amorphous oxide with a metal composition of In:Ga:Zn = 5:1:6, O atom (neighbours Ga at 1.82 Å (which has 4 O), Zn at 1.97 Å (4 O), Zn at 2.02 Å (5 O), Zn at 2.03 Å (5 O)), defect-free cell from quench 7, reconstructed into a lower-energy geometry, 1 eV spectral smearing, energy scale anchored to the experimental peak of ZnO | LAK with a full core hole on r2SCAN geometries (remark: such values missed their lab check; a learned potential made the glass) | O K-edge onset energy (σ = 0.25 Mb): 532.79 eV | spectral centroid Ec of the oxygen K-edge absorption in the range 528 to 548 eV: 538.47 eV | energy position E_max of the only O K-edge XAS maximum: 536.1 eV
amorphous indium-zinc oxide (1:5 In:Zn), O atom (neighbours Zn at 1.92 Å (which has 4 O), Zn at 1.93 Å (4 O), Zn at 1.98 Å (4 O), Zn at 2.11 Å (5 O)), non-defective cell, melt-quench realization 6, spectrum broadened by 1 eV, photon energies calibrated using the experimental ZnO peak | LAK with a full core hole on r2SCAN geometries (remark: not checked against measurements; a learned potential made the glass) | O K-edge XANES peak height (absolute cross section, peak 1 of 3): 0.86 Mb | cross section at the 2nd of 3 maxima in the O K-edge NEXAFS: 0.80 Mb | O K-edge NEXAFS cross section at the 3rd of 3 maxima: 0.60 Mb
divanadium nitride (P-31m, trigonal), antimony diffusing by the vacancy mechanism, replacing vanadium, with a vanadium-site vacancy as its partner | DFT-r2SCAN (remark: this method missed its lab check) | activation energy of diffusion at a fixed vacancy concentration: 1.97 eV
wz-ZnO:Na,Y with 8.33% Na and 8.33% Y as percentages of all cation sites, σ = 0, Zn40Na4Y4O48 SQS (one configuration), lowest path found for P reversal of 48 f.u., no constraint on the path | DFT-PBEsol (remark: not checked against measurements) | activation barrier for ferroelectric switching: 43.4 meV per formula unit
α-cristobalite SiO2(101) with 4.9 single silanols per nm², band of the bend of OH bonded to Si (mixed with the Si-O stretch of OH bonded to Si; motion of the slab's own bonds; the higher in wavenumber of 2 such; 2 modes per cell) at the reacting site before the step O-SiMe3* + HfCl4 → O-HfCl3* + SiMe3Cl (earlier: SiMe3(NMe2) binds at O-H and loses NMe2 as HNMe2), 1.6 nm² cell | rev-vdW-DF2 (remark: not checked against measurements) | IR intensity per cell with the field normal to the surface: 14 km/mol
amorphous oxide with a metal composition of In:Ga:Zn = 5:1:3, O atom (bonded to 4 In; 3.20 Å from the defect) at interstitial H (charge +1; as a hydroxyl; nearest metals Ga at 2.5 Å, In at 2.6 Å, In at 2.6 Å, In at 2.9 Å and In at 3.1 Å) | HSE06 on r2SCAN geometries (remark: such values missed their lab check; a learned potential made the glass) | C_Q (e²qQ/h) of ¹⁷O: -1.87 MHz
rhodium (Fm-3m, cubic), free-standing (110) slab, 1.21 nm thick,, slab of 9 atomic layers, ordered F adlayer (9.8 atoms/nm²) on the top surface | RPBE on rescaled r2SCAN geometries (remark: this method missed its lab check on elements' work functions) | average work function of the top and bottom surfaces: 5.68 eV
amorphous-state AlOF, ligand transfer F* + SiCl(CH3)3 → Cl* + SiF(CH3)3, which hands Cl to a top Al atom (originally bonded to 4 F and 2 O), 1.39 nm² slab cell | rev-vdW-DF2//r2SCAN+rVV10 (remark: not checked against measurements; one site of one small amorphous model; the starting site has a lower form) | binding energy of the reactant on the surface before reaction (negative if bound): -0.56 eV | overall reaction energy, separated reactants to separated products: -0.04 eV | final-state energy before desorption, relative to the separated reactants: -1.15 eV | desorption energy of the volatile product: 1.12 eV
clean monoclinic HfO2(-111) surface, C atom (bonded to 2 H and 2 C) of intact adsorbed EtCOOH, at a coverage of 0.76/nm² | PBEsol ΔSCF on r2SCAN+rVV10 geometries (remark: not checked against measurements; at best metastable, as a reacted form is lower; a bond of the surface opens) | core-level C 1s binding-energy shift (relative to C bonded to 2 H and 2 C in gaseous EtCOOH): -1.36 eV
4H-silicon carbide (P63mc, hexagonal), complex of magnesium on the silicon site and scandium on the silicon site (Mg_{Si}–Sc_{Si}), ground-state structure at each charge state q | DFT-r2SCAN (remark: the spin is unsure; not checked against measurements) | min eig(Pij), elastic dipole tensor, q = +1, EF − E_VBM = 0 (positive for expansion): 15.3 eV | P2 (principal elastic dipole components ordered P1 ≤ P2 ≤ P3, positive = expansive), q = +1, EF = E_VBM: 27.6 eV | P_max(q = +1, EF = E_VBM), largest eigenvalue of the elastic dipole tensor (positive = expansion): 28.4 eV
niobium disilicide (P6222, hexagonal), interstitial iridium atom (Ir_{i}) | DFT-r2SCAN (remark: not checked against measurements) | heat of solution of Ir from bulk iridium: 2.15 eV
aluminum nitride, complex of magnesium on the aluminum site and an interstitial hydrogen atom (Mg_{Al}–H_{i}), charge +1, spin 1/2, about Cs symmetry, nucleus: Al with 4 N at 1.87 to 1.91 Å, 1.91 Å from the atom with the most spin, mean of 2 alike | DFT-HSE06 | e²qQ/h of ²⁷Al: 5.54 MHz | η: 0.50 | Voronoi spin population of the atom: -0.005 electrons | l = 0 projected spin population in the atom's PAW sphere: -0.003 electrons | p-projected spin magnetization within the atom's PAW sphere: -0.005 electrons | integrated d spin density inside the atomic PAW sphere: 0.003 electrons